DFT results

Calculations on a K dopant on a Na site in AgNa2P [#63] (site fraction 1/16) with SevenNet-0 (machine-learned potential) yield a substitutional energy of 0.12 eV.
With rev-vdW-DF2, we obtain for a Ge dopant on a B site (site 2 of 2) in AlB2P3 [#186] (site fraction 1/16) (remark: doubtful: it includes the strain energy of another functional's geometry) a substitutional energy of 1.63 eV.
With r²SCAN, we obtain for a Si dopant on a P site (site 1 of 2) in Al3P2Sb [#156] (site fraction 1/18) (remark: doubtful) a substitutional energy of 1.72 eV.
With AM05, we obtain for an Au dopant on an Ag site in AgNi4Zr [#216] (site fraction 1/4) (remark: doubtful: it includes the strain energy of another functional's geometry) a substitutional energy of -0.64 eV.